DFT results

1. monoclinic In$_2$Al$_3$PAs$_4$ (space group Cm), (010) surface, 4.1 Å film: HSE12 calculated minimum vertical band gap 2.837 eV
2. tetragonal Ti$_2$Pd$_2$GaBi (space group I-42d), (110) surface, 6.5 Å film: HSE03 (remark: doubtful: the run may have ended in a false, metastable or unconverged electronic or spin state) work function φ 4.1 eV
3. Zr3Co2PtAl3 (space group P-62m), (10-10) surface, 12.0 Å film: HSE06 calculated band gap 0.0 eV
4. tetragonal Sc$_5$IrIn$_4$ (space group P4/mmm): PBEsol θ$_D$ from elastic constants 297.5 K
5. ZrAu (space group P4/mmm): r2SCAN unit cell dimension a 3.074 angstrom, unit-cell edge length c 4.117 angstrom
6. monoclinic Ta$_2$Co$_3$Cu$_3$ (space group Cm): EAM (force field) lowest optical phonon frequency at Γ (imaginary shown as negative) 84.09 cm⁻¹
7. Ni3Sn-type Ti$_3$In, vanadium substitutional on Ti, 1 in 18: r2SCAN+rVV10 density of states within about 0.4 eV of the Fermi energy 1.069 states/eV per atom
8. trigonal HfTa$_3$Nb$_2$N$_6$ (space group P3m1), neutral point defect Vac$_\text{Nb}$ (site 2 of 2), 48-atom cell, from the pure elements: PBEsol formation energy E$_f$ 2.4 eV
9. monoclinic In$_2$Si$_2$O$_7$ (space group C2/m), point defect Pb$_\text{In}$, 1 in 6: HSE06 calculated largest energy gap near the Fermi level 2.211 eV, calculated E$_{gap}$ (HOMO-LUMO) 1.080 eV, total magnetic moment per cell 1 μB, maximum local spin moment 0.232 μB
10. rhombohedral Ni$_2$CuAl$_2$ (space group R3m): PET-OMat-S (machine-learned potential) compression modulus 134 GPa
11. trigonal Zn$_2$SeTe (space group P3m1), neutral point defect Vac$_\text{Zn}$ (site 6 of 8), 48-atom cell: r2SCAN+D3(BJ)-ATM (remark: doubtful) total magnetic moment per cell 0.222 μB, maximum local spin moment 0.042 μB
12. YAlSi (space group P31m), neutral Si vacancy (next to 3 Al and 6 Y), 27-atom cell, from the pure elements: SevenNet-0 (machine-learned potential) formation energy E$_f$ 1.2 eV